isolated Mo adatom on Cu(111) whose top layer contains Si at a fraction of 1/4; transition-state theory on PBEsol with r2SCAN+rVV10's prefactor (remark: not checked against measurements; functionals disagree on its spin; the added element's arrangement is assumed); adatom hop rate per path along the easy diffusion direction at 25 °C 20 s⁻¹; adatom hop rate per path along the easy diffusion direction at 100 °C 3400 s⁻¹; adatom hop rate per path along the easy diffusion direction at 250 °C 1.1e+06 s⁻¹; adatom hop rate per path along the easy diffusion direction at 400 °C 2.8e+07 s⁻¹